crystal; symmetry; system; theory; calculated VBM–CBM gap [eV]
CaNiZn; Imma, #74; on the lattice of CaNiAu; HSEsol; 0.00
Sn₂GeSi; Cm, #8; -; DFT (LDA); 0.00
WMoS3Te; P3m1; -; HSE12s; 0.34
SrAuSb; P6̄m2, #187; +1.6% uniaxial strain along [11-20]; hybrid DFT (HSE06); 0.00
Sn₃Ge₂; R3m, #160; -; HISS; 0.00
Ti₂Ni₂GeSi; R3m, #160; on the lattice of Ti2Pt2GeSi; hybrid DFT (HSE06); 0.73
ZrHf2S2Se4; P-3m1; -; r2SCAN+rVV10; 0.59
Ti₂Cr; Cmcm, #63; at 8 GPa; HSE12; 0.00